Relaxed structures from a DFT study of Cu3Sn (Pmmn); D0a structure, axes b < c < a, in shear on (001) along [010]

They can include metastable forms, forms that only their symmetry keeps from distorting, and reference structures, such as a clean host or a free molecule. Many lattices were held, and may come from another functional.

The crystal (Cu3Sn), relaxed in r2SCAN with its shear strain held at 1.4% and its other strains free:
{"group": "P2_1/m", "cell": {"a": 4.286, "b": 5.47, "c": 4.781, "beta": 90.8}, "sites": [["Cu", "2e", 0.2505, 0.75, 0.701], ["Cu", "4f", 0.2498, 0.0031, 0.1552], ["Sn", "2e", 0.2498, 0.25, 0.658]]}

The crystal (Cu3Sn), relaxed in r2SCAN with its shear strain held at 3.5% and its other strains free:
{"group": "P2_1/m", "cell": {"a": 4.291, "b": 5.469, "c": 4.781, "beta": 92.01}, "sites": [["Cu", "2e", 0.2511, 0.75, 0.7016], ["Cu", "4f", 0.2494, 0.0031, 0.1557], ["Sn", "2e", 0.2496, 0.25, 0.6584]]}

The crystal (Cu3Sn), relaxed in r2SCAN with its shear strain held at 7% and its other strains free:
{"group": "P2_1/m", "cell": {"a": 4.311, "b": 5.463, "c": 4.783, "beta": 94.01}, "sites": [["Cu", "2e", 0.2523, 0.75, 0.2038], ["Cu", "4f", 0.2485, 0.003, 0.6579], ["Sn", "2e", 0.2491, 0.25, 0.16]]}

The crystal (Cu3Sn), relaxed in r2SCAN with its shear strain held at 10.5% and its other strains free:
{"group": "P2_1/m", "cell": {"a": 4.336, "b": 5.457, "c": 4.791, "beta": 96.01}, "sites": [["Cu", "2e", 0.2532, 0.75, 0.7084], ["Cu", "4f", 0.2464, 0.0033, 0.1628], ["Sn", "2e", 0.2489, 0.25, 0.6636]]}

The crystal (Cu3Sn), relaxed in r2SCAN with its shear strain held at 14% and its other strains free:
{"group": "P2_1/m", "cell": {"a": 4.376, "b": 5.456, "c": 4.788, "beta": 98.04}, "sites": [["Cu", "2e", 0.2545, 0.75, 0.7162], ["Cu", "4f", 0.2427, 0.004, 0.171], ["Sn", "2e", 0.2492, 0.25, 0.6705]]}

The crystal (Cu3Sn), relaxed in r2SCAN with its shear strain held at 12.25% and its other strains free:
{"group": "P2_1/m", "cell": {"a": 4.352, "b": 5.456, "c": 4.794, "beta": 97.02}, "sites": [["Cu", "2e", 0.2542, 0.75, 0.2114], ["Cu", "4f", 0.2448, 0.0035, 0.6659], ["Sn", "2e", 0.249, 0.25, 0.1661]]}

The crystal (Cu3Sn), relaxed in r2SCAN with its shear strain held at 17.5% and its other strains free:
{"group": "P2_1/m", "cell": {"a": 4.516, "b": 5.597, "c": 4.524, "beta": 100.68}, "sites": [["Cu", "2e", 0.2609, 0.25, 0.7387], ["Cu", "4f", 0.2323, 0.5002, 0.2318], ["Sn", "2e", 0.2632, 0.75, 0.7362]]}

The crystal (Cu3Sn), relaxed in r2SCAN with its shear strain held at 12.85% and its other strains free:
{"group": "P2_1/m", "cell": {"a": 4.36, "b": 5.458, "c": 4.789, "beta": 97.37}, "sites": [["Cu", "2e", 0.2546, 0.75, 0.2122], ["Cu", "4f", 0.244, 0.0037, 0.6676], ["Sn", "2e", 0.2493, 0.25, 0.1677]]}

The crystal (Cu3Sn), relaxed in PBEsol with its shear strain held at 1.4% and its other strains free:
{"group": "P2_1/m", "cell": {"a": 4.264, "b": 5.437, "c": 4.766, "beta": 90.8}, "sites": [["Cu", "2e", 0.2506, 0.75, 0.2011], ["Cu", "4f", 0.2497, 0.0029, 0.6552], ["Sn", "2e", 0.2498, 0.25, 0.1568]]}

The crystal (Cu3Sn), relaxed in PBEsol with its shear strain held at 3.5% and its other strains free:
{"group": "P2_1/m", "cell": {"a": 4.27, "b": 5.435, "c": 4.767, "beta": 92.01}, "sites": [["Cu", "2e", 0.2512, 0.75, 0.2016], ["Cu", "4f", 0.2494, 0.0029, 0.6557], ["Sn", "2e", 0.2495, 0.25, 0.1571]]}

The crystal (Cu3Sn), relaxed in PBEsol with its shear strain held at 7% and its other strains free:
{"group": "P2_1/m", "cell": {"a": 4.29, "b": 5.427, "c": 4.768, "beta": 94.01}, "sites": [["Cu", "2e", 0.2527, 0.75, 0.7033], ["Cu", "4f", 0.2483, 0.0028, 0.1578], ["Sn", "2e", 0.2491, 0.25, 0.6587]]}

The crystal (Cu3Sn), relaxed in PBEsol with its shear strain held at 10.5% and its other strains free:
{"group": "P2_1/m", "cell": {"a": 4.317, "b": 5.421, "c": 4.773, "beta": 96.02}, "sites": [["Cu", "2e", 0.254, 0.75, 0.207], ["Cu", "4f", 0.2464, 0.0029, 0.6621], ["Sn", "2e", 0.2489, 0.25, 0.162]]}

The crystal (Cu3Sn), relaxed in PBEsol with its shear strain held at 14% and its other strains free:
{"group": "P2_1/m", "cell": {"a": 4.362, "b": 5.415, "c": 4.768, "beta": 98.04}, "sites": [["Cu", "2e", 0.2551, 0.75, 0.7143], ["Cu", "4f", 0.2424, 0.0032, 0.1711], ["Sn", "2e", 0.2495, 0.25, 0.6695]]}

The crystal (Cu3Sn), relaxed in PBEsol with its shear strain held at 12.25% and its other strains free:
{"group": "P2_1/m", "cell": {"a": 4.335, "b": 5.419, "c": 4.774, "beta": 97.02}, "sites": [["Cu", "2e", 0.2545, 0.75, 0.2102], ["Cu", "4f", 0.2448, 0.0032, 0.6656], ["Sn", "2e", 0.2491, 0.25, 0.1648]]}

The crystal (Cu3Sn), relaxed in RPBE with its shear strain held at 1.4% and its other strains free:
{"group": "P2_1/m", "cell": {"a": 4.385, "b": 5.606, "c": 4.919, "beta": 90.8}, "sites": [["Cu", "2e", 0.2503, 0.75, 0.7022], ["Cu", "4f", 0.2498, 0.0029, 0.1549], ["Sn", "2e", 0.2498, 0.25, 0.6566]]}

The crystal (Cu3Sn), relaxed in RPBE with its shear strain held at 3.5% and its other strains free:
{"group": "P2_1/m", "cell": {"a": 4.391, "b": 5.603, "c": 4.92, "beta": 92.0}, "sites": [["Cu", "2e", 0.2508, 0.75, 0.2029], ["Cu", "4f", 0.2496, 0.003, 0.6554], ["Sn", "2e", 0.2495, 0.25, 0.1569]]}

The crystal (Cu3Sn), relaxed in RPBE with its shear strain held at 7% and its other strains free:
{"group": "P2_1/m", "cell": {"a": 4.411, "b": 5.595, "c": 4.926, "beta": 94.01}, "sites": [["Cu", "2e", 0.2515, 0.75, 0.205], ["Cu", "4f", 0.2487, 0.003, 0.6574], ["Sn", "2e", 0.2491, 0.25, 0.1583]]}

The crystal (Cu3Sn), relaxed in RPBE with its shear strain held at 10.5% and its other strains free:
{"group": "P2_1/m", "cell": {"a": 4.438, "b": 5.583, "c": 4.94, "beta": 96.0}, "sites": [["Cu", "2e", 0.2521, 0.75, 0.71], ["Cu", "4f", 0.2467, 0.0032, 0.1616], ["Sn", "2e", 0.2491, 0.25, 0.6611]]}

The crystal (Cu3Sn), relaxed in RPBE with its shear strain held at 14% and its other strains free:
{"group": "P2_1/m", "cell": {"a": 4.472, "b": 5.56, "c": 4.975, "beta": 97.95}, "sites": [["Cu", "2e", 0.2512, 0.75, 0.7209], ["Cu", "4f", 0.243, 0.0044, 0.1695], ["Sn", "2e", 0.2495, 0.25, 0.6664]]}

The crystal (Cu3Sn), relaxed in RPBE with its shear strain held at 12.25% and its other strains free:
{"group": "P2_1/m", "cell": {"a": 4.45, "b": 5.574, "c": 4.96, "beta": 96.98}, "sites": [["Cu", "2e", 0.2514, 0.75, 0.2151], ["Cu", "4f", 0.2455, 0.0037, 0.6646], ["Sn", "2e", 0.2489, 0.25, 0.1627]]}
